Simulation summary

Within r2SCAN, a Ga atom (bonded to 5 O; 3.79 Å from the defect) at interstitial H (charge -1; as H on metal; nearest metals In at 1.7 Å, Zn at 2.5 Å, Ga at 2.7 Å, Ga at 2.7 Å and Ga at 3.6 Å) in non-crystalline InGaZnO4 formed by cooling at 3 kelvin per picosecond (remark: not checked against measurements; a learned potential made the glass; usually not the lowest form at this charge; includes a lasting rearrangement of the glass; without the cell's charged background, about 0.2 eV higher per unit of positive charge; with the core hole its sign may differ) is found to have an initial-state ΔBE(Ga 1s) vs. the Ga mean in the defect-free film of -0.34 eV and a change in the atom's initial-state Ga 1s binding energy on introducing the defect of -0.09 eV.